Simulation summary

Within DFT-r2SCAN, a K atom occupying a Rb lattice site (next to 2 Br and 4 Cl) in ordered RbCl₀.₇₅Br₀.₂₅ (space group I4/mmm) (1 in 16) is found to have a unit cell dimension a of 6.682 Å, a lattice parameter c of 13.35 Å, a mean dopant-site bond length (CN = 6) of 3.274 Å and a ΔV_atom/V_atom of -0.847 %.

the (100) Na2MgSnSe4 surface (space group I-4) (6.9 Å slab) was studied in DFT (LDA), where its E_vac − E_VBM equals 5.70 eV.